Calculated properties

* Sc2Co (I4/mcm, tetragonal): revTPSS Sc spin moment 0.00 μ_B, Co spin moment 0.00 μ_B